First-principles data

Ba2GeSb4S10 in P42/mbc / r2SCAN+rVV10 / density: 4.36 g/cm³ / energy above competing phases: -5 meV/atom / cohesive energy: 3.88 eV/atom; vs experiment: Ba2GeSb4S10 (tetragonal): density 4.395 g/cm³ (calculated from X-ray cell)
(061) Bi5Y6Te7 surface in C222 / r2SCAN+rVV10 / surface energy: 0.61 J/m²
K4ZnGa12P10 in I-43m, (321) surface / DFT-r2SCAN (remark: may be polar) / surface energy: 0.82 J/m²
Lu4Ti3O12 in P-1 / DFT-r2SCAN / calculated least direct gap: 3.06 eV
Ni7O10 in P2/m / r2SCAN+U / volume: 10.0 Å³ per atom
Bi2SeS2 in R3m / derived from AMSET without the carriers' screening of phonons (r2SCAN's bands fitted to HSE06's, with spin-orbit coupling), and from the phonons' Boltzmann equation (r2SCAN+rVV10) / peak figure of merit with holes at 900 K for the lattice scaled from 300 K: 0.74
(211) GeTe3 surface in P4/mmm / r2SCAN+rVV10 / surface energy: 0.23 J/m²
Fe12Dy2As7 in P-6 / DFT-r2SCAN (remark: 4f moments left out; the magnetic order is undecided) / largest atomic moment: 3.11 μB / magnetisation: 0.00 T / size of the spin polarisation at Fermi level: 0.00 % / lead of parallel spins over the best other order: -40 meV per magnetic atom
Ga2HgSi6Se2 in P-3m1 / TASK / calculated excess of the least direct gap over the band gap in TASK: 0.41 eV
ε-indium(III) sulfide, bands: hse06, direction: fastest, kelvin: 300, field: 100, length: 50 / ensemble Monte Carlo (on r2SCAN's valleys corrected by HSE06) / maximum drift velocity of electrons: 2.31 10⁷ cm/s / field at which electrons reach 90% of their maximum velocity: 31 kV/cm / mean velocity of electrons over their first 50 nm at 100 kV/cm: 3.51 10⁷ cm/s / electron mobility along the field by Monte Carlo: 970 cm²/(V s)
Bi3PbSb6 in R3m / r2SCAN+rVV10 / volume: 32.4 Å³ per atom
In5S6 in P-3m1 / DFT-r2SCAN / volume: 24.6 Å³ per atom
ZnHgSi2As4 in I-4, temperature: 300, grain: 50 / Boltzmann equation in PET-MAD, on a structure that the potential relaxed and DFT didn't / mean lattice thermal conductivity in grains of 50 nm at 300 K by the Boltzmann equation in a learned potential: 2.59 W/(m K)
β-yttrium pyrosilicate in C2/m / DD-r2SCANH with spin-orbit coupling / calculated band gap: 8.32 eV
TiHfMg2Cu4O8 in C2 / DFT-r2SCAN / bulk modulus: 141 GPa
Bi2SnCs5P in Pnma / r2SCAN+rVV10 / bulk modulus: 15 GPa